Calculated properties

crystal & method & remark & lg(k$_{des}$/s⁻¹) at T = 200 °C & lg(k$_{des}$/s⁻¹) at T = 300 °C & lg(k$_{des}$/s⁻¹) at T = 400 °C \\
\hline
AlHCl$_{2}$/D0_23-ZrAl$_{3}$(110) (Al-terminated) & detailed balance with unit sticking on RPBE//rev-vdW-DF2 & the same calculation in rev-vdW-DF2 missed its lab check on binding energies & 1.8 & 4.4 & 6.2 \\